Formula; Space group; System; Theory; Remark; Result
hexagonal cadmium monosulfide; -; Ga at the Cd position (Ga_Cd), using elemental reference phases for the atomic chemical potentials; r2SCAN+rVV10 with HSE06 band edges; not checked against measurements; "energy of defect formation with the Fermi level at the gap centre -0.44 eV; lowest-formation-energy charge state at midgap 1 e"
hafnium zirconate; P1̄, No. 2; B at the Hf position (B_Hf), ordered alloy, elemental reference states for all atomic chemical potentials; r2SCAN with HSE06 band edges; not checked against measurements; "energy of defect formation with the Fermi level at the gap centre 5.71 eV; lowest-formation-energy charge state at midgap -1 e"
2H-WS2; P63/mmc; Ge on W's site, with the pure elements as reservoirs; rev-vdW-DF2 with HSE06 band edges; not checked against measurements; "energy of defect formation with the Fermi level at the gap centre 4.68 eV; lowest-formation-energy charge state at midgap -1 e"
wurtzite cadmium(II) selenide; -; P at the Se position (P_Se), using elemental reference phases for the atomic chemical potentials; HSE06 hybrid DFT; "a lower state may be missing; not checked against measurements"; "energy of defect formation with the Fermi level at the gap centre 2.24 eV; lowest-formation-energy charge state at midgap -1 e; defect formation energy ΔHD,q (q = +3, EF = EV) 1.94 eV; defect formation energy ΔHD,q (q = +1, EF = EV) 2.25 eV; defect formation energy ΔHD,q (q = 0, EF = EV) 2.57 eV; defect formation energy ΔHD,q (q = -1, EF = EV) 3.03 eV"
3C-SiC; F-43m; Ti on C's site, with the pure elements as reservoirs; HSE06 hybrid DFT; "a hybrid suits this metal reservoir poorly; not checked against measurements"; "energy of defect formation with the Fermi level at the gap centre 5.73 eV; lowest-formation-energy charge state at midgap 2 e; defect formation energy ΔHD,q (q = +3, EF = EV) 3.41 eV; defect formation energy ΔHD,q (q = +2, EF = EV) 3.50 eV"
GaAl₇N₈; Cm, No. 8; Cd at the Al position (Cd_Al), chemically ordered alloy, 2a site, 4 N neighbors, mean bond length 1.90 Å, elemental reservoirs; r2SCAN with HSE06 band edges; "not converged with the cell's size; not checked against measurements"; "energy of defect formation with the Fermi level at the gap centre 4.97 eV; lowest-formation-energy charge state at midgap -1 e"
rhombohedral moly disulfide; -; H interstitial (Hᵢ), using elemental reference phases for the atomic chemical potentials; HSE06 hybrid DFT; "a lower state may be missing; not checked against measurements"; "energy of defect formation with the Fermi level at the gap centre 1.36 eV; lowest-formation-energy charge state at midgap 1 e; defect formation energy ΔHD,q (q = +1, EF = EV) 0.69 eV; defect formation energy ΔHD,q (q = 0, EF = EV) 1.62 eV; defect formation energy ΔHD,q (q = -1, EF = EV) 2.74 eV"
wurtzite BeO; P63mc; interstitial Mg, with the pure elements as reservoirs; HSE06 hybrid DFT; "a lower state may be missing; not checked against measurements"; "energy of defect formation with the Fermi level at the gap centre 6.02 eV; lowest-formation-energy charge state at midgap 2 e; defect formation energy ΔHD,q (q = +2, EF = EV) -3.55 eV"
zinc-blende ZnSe; F4̄3m, No. 216; Mg interstitial (Mgᵢ), using elemental reference phases for the atomic chemical potentials; HSE06 hybrid DFT; "a lower state may be missing; not checked against measurements"; "energy of defect formation with the Fermi level at the gap centre 0.37 eV; lowest-formation-energy charge state at midgap 2 e; defect formation energy ΔHD,q (q = +2, EF = EV) -2.05 eV"
γ-indium(II) selenide; -; W interstitial (Wᵢ), using elemental reference phases for the atomic chemical potentials; HSE06 hybrid DFT; "a lower state may be missing; a hybrid suits this metal reservoir poorly; not checked against measurements"; "energy of defect formation with the Fermi level at the gap centre 4.51 eV; lowest-formation-energy charge state at midgap 3 e; defect formation energy ΔHD,q (q = +3, EF = EV) 2.78 eV; defect formation energy ΔHD,q (q = 0, EF = EV) 4.82 eV; defect formation energy ΔHD,q (q = -1, EF = EV) 5.90 eV"
IGZO; R3m, No. 160; N interstitial (Nᵢ), using elemental reference phases for the atomic chemical potentials; r2SCAN with HSE06 band edges; "a lower state may be missing; not checked against measurements"; "energy of defect formation with the Fermi level at the gap centre 3.61 eV; lowest-formation-energy charge state at midgap 1 e"
zircon (ZrSiO₄); -; Cu interstitial (Cuᵢ), using elemental reference phases for the atomic chemical potentials; r2SCAN with HSE06 band edges; "a lower state may be missing; not checked against measurements"; "energy of defect formation with the Fermi level at the gap centre 2.83 eV; lowest-formation-energy charge state at midgap 1 e"
zinc-blende aluminum monophosphide; -; Mo at the Al position (Mo_Al), using elemental reference phases for the atomic chemical potentials; r2SCAN with HSE06 band edges; not checked against measurements; "energy of defect formation with the Fermi level at the gap centre 2.66 eV; lowest-formation-energy charge state at midgap 1 e"
YAl3N4; Cm; In on Y's site, an ordered alloy, with the pure elements as reservoirs; r2SCAN with HSE06 band edges; not checked against measurements; "energy of defect formation with the Fermi level at the gap centre 2.16 eV; lowest-formation-energy charge state at midgap 0.00 e"
zinc-blende GeSi; -; K interstitial (Kᵢ), using elemental reference phases for the atomic chemical potentials; HSE06 hybrid DFT; "a lower state may be missing; not checked against measurements"; "energy of defect formation with the Fermi level at the gap centre 3.97 eV; lowest-formation-energy charge state at midgap 1 e; defect formation energy ΔHD,q (q = +1, EF = EV) 3.43 eV"
alpha-aluminum(III) oxide; R-3c; Bi on the Al site, chemical potentials referenced to the elemental phases; rev-vdW-DF2 with HSE06 band edges; not checked against measurements; "energy of defect formation with the Fermi level at the gap centre 8.87 eV; lowest-formation-energy charge state at midgap 0.00 e"
zinc-blende gallium(III) antimonide; -; B interstitial (Bᵢ), using elemental reference phases for the atomic chemical potentials; HSE06 hybrid DFT; "an unsure finite-size correction; a lower state may be missing; the guest may have taken a host atom's site; not checked against measurements"; "energy of defect formation with the Fermi level at the gap centre 3.78 eV; lowest-formation-energy charge state at midgap 1 e; defect formation energy ΔHD,q (q = +1, EF = EV) 3.34 eV"
disilicon dinitride oxide; Cmc2₁, No. 36; Re at the Si position (Re_Si), using elemental reference phases for the atomic chemical potentials; rev-vdW-DF2 with HSE06 band edges; not checked against measurements; "energy of defect formation with the Fermi level at the gap centre 6.63 eV; lowest-formation-energy charge state at midgap 0.00 e"
rutile GeO2; P42/mnm; Hf on Ge's site, with the pure elements as reservoirs; r2SCAN with HSE06 band edges; not checked against measurements; "energy of defect formation with the Fermi level at the gap centre -4.67 eV; lowest-formation-energy charge state at midgap 0.00 e"
c-elemental silicon; -; substitutional Er dopant (Er_Si), using elemental reference phases for the atomic chemical potentials; HSE06 hybrid DFT; "the guest's 4f shell is frozen; not checked against measurements"; "energy of defect formation with the Fermi level at the gap centre 2.58 eV; lowest-formation-energy charge state at midgap -1 e; defect formation energy ΔHD,q (q = -1, EF = EV) 3.16 eV"
h-boron nitride; -; Al at the B position (Al_B), using elemental reference phases for the atomic chemical potentials; rev-vdW-DF2 with HSE06 band edges; "not converged with the cell's size; not checked against measurements"; "energy of defect formation with the Fermi level at the gap centre 2.53 eV; lowest-formation-energy charge state at midgap 0.00 e"
aluminium antimonide; F4̄3m, No. 216; B at the Sb position (B_Sb), using elemental reference phases for the atomic chemical potentials; HSE06 hybrid DFT; not checked against measurements; "energy of defect formation with the Fermi level at the gap centre 2.10 eV; lowest-formation-energy charge state at midgap -2 e; defect formation energy ΔHD,q (q = -2, EF = EV) 3.85 eV"
cubic indium monoarsenide; F4̄3m, No. 216; N at the As position (N_As), using elemental reference phases for the atomic chemical potentials; HSE06 hybrid DFT; not checked against measurements; "energy of defect formation with the Fermi level at the gap centre 1.91 eV; lowest-formation-energy charge state at midgap 0.00 e; defect formation energy ΔHD,q (q = 0, EF = EV) 1.91 eV"
FeSi-type ruthenium monosilicide; P2₁3, No. 198; Al interstitial (Alᵢ), using elemental reference phases for the atomic chemical potentials; HSE06 hybrid DFT; "an unsure finite-size correction; a lower state may be missing; not checked against measurements"; "energy of defect formation with the Fermi level at the gap centre 4.42 eV; lowest-formation-energy charge state at midgap 2 e; defect formation energy ΔHD,q (q = +3, EF = EV) 3.35 eV; defect formation energy ΔHD,q (q = +2, EF = EV) 3.66 eV; defect formation energy ΔHD,q (q = +1, EF = EV) 4.39 eV"